We ran r²SCAN+rVV10 on the lead erbium indium chloride PbErInCl6 (P-31c) and found that its electron effective mass for density of states calculations is 1.3 m0, its conduction band effective density of states N_c at 300 K is 3.9e+19 cm^-3, its energy separation between the two lowest conduction bands is 0.03 eV, its hole effective mass m_h* is 2.4 m0, its valence-band density-of-states effective mass is 3.1 m0 and its effective density of states in the valence band at 300 K is 1.3e+20 cm^-3.

When CsPd2Te3 (P-3m1) is calculated with r²SCAN+rVV10, the electron effective mass for density of states calculations is 2.1 m0, the conduction band effective density of states N_c at 300 K is 7.7e+19 cm^-3, the energy separation between the two lowest conduction bands is 0.28 eV, the hole effective mass m_h* is 0.67 m0, the valence-band density-of-states effective mass is 0.95 m0 and the effective density of states in the valence band at 300 K is 2.3e+19 cm^-3.